Simulation summary

formula & symmetry & system & functional & energy ħω of the lower of the two Cl modes transverse to the diffusion path (frozen lattice) [meV] & higher vibrational energy ħω of Cl perpendicular to the migration path (host atoms fixed) [meV] \\
\hline
orthorhombic dinickel silicide & Pnma & Cl interstitial migration, at the highest saddle for diffusion in three dimensions, Cl next to 5 Ni and 2 Si, host Ni displaced off the lattice sites & DFT-r2SCAN & 45 & 53 \\